First-principles data

Sr-doped anatase TiO2 with 1 Sr substituting for Ti and 1 oxygen vacancy per 12 formula units, lowest-energy configuration in the search, zero-stress geometry, symmetry P1, a ≤ b along the parent anatase axes, single-domain crystal at constant strain, 0 K | r2SCAN+rVV10 with PBEsol's Born charges and ε∞ (remark: this method missed its lab check; the anatase cell is partly reconstructed) | mean zero-frequency dielectric permittivity ε(0): 35.4 | a-axis static dielectric constant: 36.7 | b-axis static dielectric constant: 43.0 | c-axis static dielectric constant: 26.3
metathesis reaction SiCl(CH3)3 + BH3 → SiHCl(CH3)2 + BH2CH3 in the gas phase | CCSD(T)//ωB97X-D3(BJ) (remark: not checked against measurements) | ΔrH(298 K): -0.9 kJ mol⁻¹